Computed values

monoclinic TiW2O6 (P2_1/c) / r²SCAN+U / crystallographic density Dx: 8.37 g/cm³ / energy relative to competing phases: 7 meV atom⁻¹ / N(EF): 0.03 per eV per atom
monoclinic Ni3TiTe5 (P2_1/m) / r²SCAN+rVV10 / crystallographic density Dx: 6.94 g/cm³ / energy relative to competing phases: 64 meV atom⁻¹ / cohesion energy: 3.94 eV per atom / N(EF): 0.54 per eV per atom